DFT results

Task: estimate the r2SCAN result for a Zn atom (bonded to 4 O at 1.92 to 2.19 Å) in InGaZnO$_{4}$ quenched into the amorphous state at 270 K ps⁻¹ (no defects, quench #3) (remark: such values missed their lab check; a learned potential made the glass).
Answer: ⁶⁷Zn quadrupole coupling constant (C_Q) 28.6 MHz and quadrupole asymmetry parameter η 0.33